First-principles data

Ta3AlC2 MAX phase | RPBE | electronic DOS in a window of about ±0.4 eV centered on the Fermi energy 0.206 states/eV per atom
Al8 Cu3 Pt1 in C222, ε_biax = +1.5% in the (001) plane, all other strains zero | PBEsol | electronic DOS in a window of about ±0.4 eV centered on the Fermi energy 0.388 states/eV per atom | elastic strain energy 5.238 meV/atom | ⟨σ∥⟩ (tension positive) 3.659 GPa
As2 Ga3 In3 N4 in P3m1 | PBEsol | electronic DOS in a window of about ±0.4 eV centered on the Fermi energy 0.162 states/eV per atom
Mo3SnS8 in Imm2, +0.75% biaxial strain in the (010) plane | GFN1-xTB (tight binding) | electronic DOS in a window of about ±0.4 eV centered on the Fermi energy 0.196 states/eV per atom
N3 Nb2 Ti1 in P4/mmm, shear strain of +3.38% between the [110] and [001] directions | LDA | electronic DOS in a window of about ±0.4 eV centered on the Fermi energy 0.463 states/eV per atom
C5 Pb1 Si5 Sn1 in Pm, at the lattice parameters of GeSi5C5Sn | PBE | electronic DOS in a window of about ±0.4 eV centered on the Fermi energy 0.164 states/eV per atom
Ti3AlC2 (titanium aluminum carbide 312) in P63/mmc | PBE | electronic DOS in a window of about ±0.4 eV centered on the Fermi energy 0.329 states/eV per atom
Mo3 Re1 S4 Se4 in Pm, +1.2% (001) biaxial strain | LDA | electronic DOS in a window of about ±0.4 eV centered on the Fermi energy 0.269 states/eV per atom
Mo3 S8 V1 in Imm2, +0.5% [001] uniaxial strain | LDA | electronic DOS in a window of about ±0.4 eV centered on the Fermi energy 0.234 states/eV per atom | elastic strain energy 0.293 meV/atom | applied uniaxial stress (σ > 0 for tension) 1.119 GPa
Ir2 Nb1 O8 Ru1 in Cmmm | r2SCAN | electronic DOS in a window of about ±0.4 eV centered on the Fermi energy 0.375 states/eV per atom
Mo3 Te8 Zr1 in Pm, +1.2% [001] uniaxial strain | vdW-DF-C09 | electronic DOS in a window of about ±0.4 eV centered on the Fermi energy 0.536 states/eV per atom
Ti2Ni in Fd-3m, at 6 GPa | PBE (remark: doubtful: the average over energy may be far from the value at the Fermi level itself, and can even change the other way) | electronic DOS in a window of about ±0.4 eV centered on the Fermi energy 1.426 states/eV per atom
C2 Ge1 Pb3 in P63mc | TPSS | electronic DOS in a window of about ±0.4 eV centered on the Fermi energy 0.306 states/eV per atom
CeVO4 (cerium vanadate) in I41/amd, ε_biax = +1.6% in the (100) plane, all other strains zero | PBE (remark: doubtful) | electronic DOS in a window of about ±0.4 eV centered on the Fermi energy 0.762 states/eV per atom | spin polarisation near the Fermi level 86.98 %
Hf8C3N3 in C2/m, -2% biaxial strain in the (001) plane | PBEsol | electronic DOS in a window of about ±0.4 eV centered on the Fermi energy 0.424 states/eV per atom | elastic strain energy 14.96 meV/atom | ⟨σ∥⟩ (tension positive) -9.307 GPa
ZrTi2N3 in P-3m1, P3m1 order with 17% unlike pairs | vdW-DF-cx | electronic DOS in a window of about ±0.4 eV centered on the Fermi energy 0.376 states/eV per atom | ΔE relative to the P-3m1 ordered structure (33% unlike pairs) 1.347 meV/atom
Hf3Ti5Si8 in Pm | WC | electronic DOS in a window of about ±0.4 eV centered on the Fermi energy 0.374 states/eV per atom
Co6 Hf1 Si6 Zr2 in C2/m, ε_biax = +1.6% in the (001) plane, all other strains zero | AM05 | electronic DOS in a window of about ±0.4 eV centered on the Fermi energy 0.633 states/eV per atom
S8 Sn3 Ti1 in Pm, -0.8% (001) biaxial strain | vdW-DF-cx (remark: doubtful) | electronic DOS in a window of about ±0.4 eV centered on the Fermi energy 0.122 states/eV per atom
Sb2 Sn3 Te6 in C2/m, +0.5% (010) biaxial strain | PBE | electronic DOS in a window of about ±0.4 eV centered on the Fermi energy 0.344 states/eV per atom
V2H in I41/amd, -2% biaxial strain in the (001) plane | LAK | electronic DOS in a window of about ±0.4 eV centered on the Fermi energy 0.640 states/eV per atom
Al2 Cu9 Ru1 in P-3m1, pressurized to 10 GPa | PBEsol | electronic DOS in a window of about ±0.4 eV centered on the Fermi energy 0.455 states/eV per atom
W3SnSSe7 in P3m1 | GFN1-xTB (tight binding) (remark: doubtful: it relaxed to a cell whose proportions differ from the given one's by over 8%) | electronic DOS in a window of about ±0.4 eV centered on the Fermi energy 0.144 states/eV per atom
Zr4Al3C6 in P63/mmc, -1.5% uniaxial strain along [0001] | LDA | electronic DOS in a window of about ±0.4 eV centered on the Fermi energy 0.095 states/eV per atom